Simulation summary

* CrSeI (space group F-43m): r2SCAN+rVV10 calculated direct gap E_g^dir 1.15 eV
* hexagonal AcCl3 (space group #176): r2SCANh calculated direct gap E_g^dir 6.40 eV, mass density 4.72 g/cc [lab value: density 4.81 g/cm³]
* cubic LiAgTe (space group #216): HSE06 hybrid DFT calculated direct gap E_g^dir 1.64 eV
* orthorhombic LiSrBi (space group #62): HSE06 hybrid DFT calculated direct gap E_g^dir 1.04 eV
* Li2Sn2Te3 (space group R-3m): HSE06 hybrid DFT calculated direct gap E_g^dir 1.03 eV
* orthorhombic RbKSe (space group #62): HSE06 hybrid DFT calculated direct gap E_g^dir 3.00 eV
* monoclinic PbHgP2Se6 (space group #7): HSE06 hybrid DFT calculated direct gap E_g^dir 2.23 eV
* orthorhombic HgSO4 (space group #31): HSE06 hybrid DFT calculated direct gap E_g^dir 3.72 eV
* rhombohedral PbF4 (space group #160): r2SCAN meta-GGA calculated direct gap E_g^dir 1.62 eV
* monoclinic SrCd2SbP (space group #11): HSE06 hybrid DFT calculated direct gap E_g^dir 0.68 eV
* rhombohedral HoBi2RhO6 (space group #146): HSE06 hybrid DFT (remark: 4f levels left out) calculated direct gap E_g^dir 2.90 eV
* trigonal Ge2Te3I4 (space group #164): HSE06 hybrid DFT calculated direct gap E_g^dir 1.08 eV